Calculated properties

* tetragonal CoPaRuSi<sub>2</sub> (I-4m2): DFT-PBEsol square-wire resistivity ρ (w = 8 nm, T = 300 K) 32.6 μΩ cm
* trigonal OPTh (P-3m1): DFT-r2SCAN V/N 20.9 Å3/atom
* triclinic KO<sub>12</sub>PS<sub>2</sub>Sb<sub>2</sub> (P-1): DFT-r2SCAN E<sub>f</sub> -1.76 eV per atom
* orthorhombic CoO<sub>8</sub>Sr<sub>4</sub>Ta (Cmmm): DFT-r2SCAN E<sub>f</sub> -2.90 eV per atom
* monoclinic Pb<sub>2</sub>S<sub>4</sub>SbTl (Cm): DFT-r2SCAN hole effective mass in the heaviest direction 1.42 m₀, m*<sub>DOS</sub>,h 1.25 m₀, VB1–VB2 splitting at the VBM 0.62 eV, smallest separation ΔE<sub>min</sub> to the next band for near-edge hole states 0.51 eV, highest conduction- or valence-band effective mass m* in any direction 1.42 m₀
* orthorhombic CN<sub>2</sub>Zn (Cmc2<sub>1</sub>): DFT-r2SCAN magnetic moment per atom 0.00 μB per atom
* tetragonal Ba<sub>2</sub>Hg<sub>2</sub>Sr (P4/mbm): DFT-r2SCAN magnetic moment per atom 0.16 μB per atom
* orthorhombic I<sub>2</sub>Pt (Pnnm): r2SCAN+D4 V/N 35.8 Å3/atom
* orthorhombic BiIO<sub>6</sub>Th (Pca2<sub>1</sub>): DFT-HSE06 calculated band-gap energy 3.54 eV
* B2 LuAu (Pm-3m): linear response in PBEsol electron-phonon coupling parameter λ<sub>el</sub>-ph 0.45
* Tc6Sn2Sb3As9 (C2): r2SCAN+rVV10 calculated band-gap energy 0.80 eV
* tetragonal BaMnP<sub>2</sub>Zn (I-4m2): r2SCANh E<sub>f</sub> -0.96 eV per atom